DFT-r2SCAN gives RuP3O9 (P-1, triclinic) (300 K) a median mean free path Λ of thermal energy carriers of 36 nm, a median group velocity of heat-carrying phonons of 3.0 km s⁻¹ and a median τph (heat carriers) of 11 ps.

r2SCAN+U gives orthorhombic samarium orthochromite (300 K) a median mean free path Λ of thermal energy carriers of 99 nm, a median group velocity of heat-carrying phonons of 3.3 km s⁻¹ and a median τph (heat carriers) of 27 ps.

r2SCAN+rVV10 gives MnAs2S4 (C2/m, monoclinic) (300 K) a median mean free path Λ of thermal energy carriers of 15 nm, a median group velocity of heat-carrying phonons of 2.2 km s⁻¹ and a median τph (heat carriers) of 5.8 ps.

r2SCAN+rVV10 predicts that Ba2OTe (P4/nmm) (at 300 K) has a median mean free path Λ of thermal energy carriers of 17 nm, a median group velocity of heat-carrying phonons of 1.8 km s⁻¹ and a median τph (heat carriers) of 10 ps.

r2SCAN+U predicts that Ni3CoF8 (C222) (at 300 K) has a median mean free path Λ of thermal energy carriers of 28 nm, a median group velocity of heat-carrying phonons of 2.4 km s⁻¹ and a median τph (heat carriers) of 11 ps.

DFT-r2SCAN gives OsSbSe (P21/c, monoclinic) (300 K) a median mean free path Λ of thermal energy carriers of 85 nm, a median group velocity of heat-carrying phonons of 2.7 km s⁻¹ and a median τph (heat carriers) of 31 ps.

r2SCAN+rVV10 predicts that CuAuAl2Te4 (I-4) (at 300 K) has a median mean free path Λ of thermal energy carriers of 31 nm, a median group velocity of heat-carrying phonons of 1.5 km s⁻¹ and a median τph (heat carriers) of 22 ps.

DFT-r2SCAN predicts that Ca2Si5N8 (Cc, monoclinic) (600 K) has a median mean free path Λ of thermal energy carriers of 17 nm, a median group velocity of heat-carrying phonons of 4.5 km s⁻¹ and a median τph (heat carriers) of 3.8 ps.

DFT-r2SCAN predicts that Gd6MoO12 (R-3) (at 300 K) has a median mean free path Λ of thermal energy carriers of 43 nm, a median group velocity of heat-carrying phonons of 2.7 km s⁻¹ and a median τph (heat carriers) of 12 ps.

DFT-r2SCAN predicts that wurtzite-stannite Cu2HgGeS4 (300 K) has a median mean free path Λ of thermal energy carriers of 100 nm, a median group velocity of heat-carrying phonons of 1.9 km s⁻¹ and a median τph (heat carriers) of 48 ps.

DFT-r2SCAN predicts that chalcopyrite BeGeAs2 (600 K) has a median mean free path Λ of thermal energy carriers of 140 nm, a median group velocity of heat-carrying phonons of 2.9 km s⁻¹ and a median τph (heat carriers) of 48 ps.

DFT-r2SCAN predicts that AgCr2S4 (Fd-3m, cubic) (300 K) has a median mean free path Λ of thermal energy carriers of 73 nm, a median group velocity of heat-carrying phonons of 2.2 km s⁻¹ and a median τph (heat carriers) of 31 ps.

DFT-r2SCAN gives X1-holmium oxyorthosilicate (600 K) a median mean free path Λ of thermal energy carriers of 6.3 nm, a median group velocity of heat-carrying phonons of 2.6 km s⁻¹ and a median τph (heat carriers) of 2.6 ps.

r2SCAN+rVV10 predicts that Ba3SeF3 (R-3, rhombohedral) (300 K) has a median mean free path Λ of thermal energy carriers of 67 nm, a median group velocity of heat-carrying phonons of 2.0 km s⁻¹ and a median τph (heat carriers) of 29 ps.

r2SCAN+U gives BaMnF5 (P212121, orthorhombic) (300 K) a median mean free path Λ of thermal energy carriers of 6.3 nm, a median group velocity of heat-carrying phonons of 1.9 km s⁻¹ and a median τph (heat carriers) of 3.0 ps.

r2SCAN+rVV10 gives Ba2MgZrS5 (Cmc21, orthorhombic) (300 K) a median mean free path Λ of thermal energy carriers of 22 nm, a median group velocity of heat-carrying phonons of 2.1 km s⁻¹ and a median τph (heat carriers) of 10 ps.